Q: What does HISS give for fergusonite LuNbO4 (C2/c)?
A: The calculated minimum direct energy gap is 6.262 eV and the directionally averaged hole effective mass (harmonic mean) is 1.635 m_e.

Task: estimate the HISS result for ZrCoAs (No. 129) (lattice parameters set to ZrIrAs values).
Answer: calculated energy gap 0.00 eV

Task: estimate the r2SCAN result for VCoGe (Pnma).
Answer: longest Co–neighbour distance in the first coordination sphere 2.898 angstrom

Task: estimate the r2SCAN result for Mn2Pd3Ni3 (Pmmm).
Answer: lowest zone-center optical phonon frequency (negative if imaginary) 117.8 1/cm